Computed values

According to HSE06, C in Fd-3m (+1.2% uniaxial strain along [111]) has a calculated direct band gap of 6.699 eV. When unstrained C (diamond, Fd-3m) is measured, the smallest direct gap is 7.3 eV.
At the DD-r2SCANH level, PbBiO2F in P21/m (+1.5% uniaxial strain along [001], other dimensions held) shows a calculated direct band gap of 4.229 eV.